First-principles data

GGA-PBEsol run on ScTa4Fe5 (space group P4/mmm) finished: DOS within ~0.2 eV of EF = 0.729 states/eV per atom, spin polarization ratio near the Fermi energy = 67.26 %, G_VRH = 79.38 GPa, Young's modulus E in the Hill approximation = 211.2 GPa, C11 = 344.3 GPa, C12 = 142.8 GPa
r²SCAN run on Hf2VCN2 (space group P3m1), (11-20) surface plane, 9.4 Å thick finished: DOS within ~0.2 eV of EF = 0.365 states/eV per atom
HSE run on HfPtPd2 (space group Cmcm), (001) surface plane, 4.6 Å thick finished: DOS within ~0.2 eV of EF = 0.295 states/eV per atom
HISS run on Y6In2C (space group Fm-3m), (111) surface plane, 11.2 Å thick finished: DOS within ~0.2 eV of EF = 0.499 states/eV per atom
SCAN+rVV10 run on SrMgIn3 (space group I-4m2), (100) surface, 7.0 Å film (remark: doubtful) finished: DOS within ~0.2 eV of EF = 0.701 states/eV per atom
HSE run on Au2Pd3Sn2 (space group C2/m), (001) surface plane, 19.6 Å thick finished: DOS within ~0.2 eV of EF = 0.308 states/eV per atom
r²SCAN run on Ca3Ni2Sn4 (space group C2/m), (010) surface, 4.6 Å film finished: DOS within ~0.2 eV of EF = 0.666 states/eV per atom
r²SCAN run on Ag4Cu (space group C2/c), (001) surface, 6.9 Å film finished: DOS within ~0.2 eV of EF = 0.308 states/eV per atom
GGA-PBEsol run on Y4PtIn3 (space group P4/mmm), (110) surface plane, 12.5 Å thick finished: DOS within ~0.2 eV of EF = 0.773 states/eV per atom
HISS run on VRu, (110) film, about 13 Å thick, with Pt for the outermost Ru finished: DOS within ~0.2 eV of EF = 0.508 states/eV per atom
GGA-PBEsol run on LuAu4 (space group I4/m), (100) surface plane, 9.9 Å thick finished: DOS within ~0.2 eV of EF = 0.370 states/eV per atom
OFR2 run on Au8Sn (space group I4/mmm) finished: DOS within ~0.2 eV of EF = 0.307 states/eV per atom
LDA run on LaNiGe (space group P63/mmc), (11-20) surface plane, 8.2 Å thick finished: DOS within ~0.2 eV of EF = 1.123 states/eV per atom
HSE run on YIrGa (space group Pnma), (001) surface plane, 7.7 Å thick finished: DOS within ~0.2 eV of EF = 0.678 states/eV per atom
r²SCAN run on Hf4CN (space group I41md), (110) surface plane, 8.0 Å thick finished: DOS within ~0.2 eV of EF = 0.624 states/eV per atom
GGA-PBEsol run on LaAgPb (space group P63mc) finished: DOS within ~0.2 eV of EF = 0.194 states/eV per atom
r²SCAN run on PdAuSn6Sb2 (space group C2) (remark: doubtful) finished: DOS within ~0.2 eV of EF = 0.386 states/eV per atom
HSE run on Mn2Zr2CGe2 (space group I4/mmm), (100) surface plane, 5.7 Å thick finished: DOS within ~0.2 eV of EF = 0.371 states/eV per atom, spin polarization ratio near the Fermi energy = -23.31 %, maximum local spin moment = 3.967 Bohr magnetons
LDA run on ScTiIrNi (space group F-43m), (110) surface plane, 6.6 Å thick finished: DOS within ~0.2 eV of EF = 0.887 states/eV per atom
SCAN+rVV10 run on YIrO4 (space group P21/c), (001) surface plane, 10.8 Å thick finished: DOS within ~0.2 eV of EF = 0.567 states/eV per atom
MS-PBEl run on Au3Ag2In2 (space group C2/m), (100) surface plane, 11.8 Å thick finished: DOS within ~0.2 eV of EF = 0.270 states/eV per atom
optB88-vdW run on NbPtSi (space group Pnma), (110) surface plane, 9.8 Å thick finished: DOS within ~0.2 eV of EF = 0.731 states/eV per atom
GGA-PBEsol run on Co3Pt4Cu (space group P4/mmm), (110) surface plane, 5.7 Å thick finished: DOS within ~0.2 eV of EF = 1.409 states/eV per atom, spin polarization ratio near the Fermi energy = -59.78 %, maximum local spin moment = 2.085 Bohr magnetons
HSE run on lanthanum monoxide, thin film exposing the (110) face, thickness ~10 Å, Lu replacing the outermost La atoms finished: DOS within ~0.2 eV of EF = 0.411 states/eV per atom
vdW-DF-cx run on HfTiVSe6 (space group Cm), sheet, 1 layer finished: DOS within ~0.2 eV of EF = 0.504 states/eV per atom, spin polarization ratio near the Fermi energy = 82.21 %, maximum local spin moment = 1.290 Bohr magnetons
GGA-PBEsol run on Zr3AlN (space group Cmcm), (110) surface plane, 9.6 Å thick finished: DOS within ~0.2 eV of EF = 0.892 states/eV per atom
r²SCAN run on ScTiCo2 (space group Fm-3m) finished: DOS within ~0.2 eV of EF = 0.374 states/eV per atom, average vF = 5.219 10⁵ m/s, spin polarization ratio near the Fermi energy = 65.24 %, maximum local spin moment = 1.161 Bohr magnetons
GGA-PBEsol run on Sc4AsSe4 (space group I4/m), (001) surface plane, 5.4 Å thick finished: DOS within ~0.2 eV of EF = 0.535 states/eV per atom
GGA-PBEsol run on Rh2Al3 (space group P-3m1), (0001) surface plane, 10.2 Å thick finished: DOS within ~0.2 eV of EF = 0.533 states/eV per atom
HSE06+D3(BJ) run on tantalum ditelluride (space group R3m), 2D form, 2-layer slab finished: DOS within ~0.2 eV of EF = 0.743 states/eV per atom
vdW-DF-cx run on Ti2Pt3 (space group Cmcm), (001) surface, 6.9 Å film finished: DOS within ~0.2 eV of EF = 0.669 states/eV per atom
r2SCAN+rVV10 run on BaFeRhAs2 (space group I-4m2), (100) surface plane, 7.9 Å thick finished: DOS within ~0.2 eV of EF = 0.475 states/eV per atom, spin polarization ratio near the Fermi energy = 35.13 %, maximum local spin moment = 2.644 Bohr magnetons